tetragonal ZnAg3Zr4Bi4 in I4mm by DFT-r2SCAN (remark: without LO-TO splitting) → highest zone-center phonon frequency 203 cm-1